First-principles data

Q: What does r2SCAN+rVV10 give for the (010) face of Cd5 S1 Te4 (Imm2)?
A: The surface energy is 0.37 J/m².

Task: estimate the r2SCAN+U result for Fe1 Mn2 O6 Ta1 (R3).
Answer: shear modulus 76 GPa and Young's modulus 200 GPa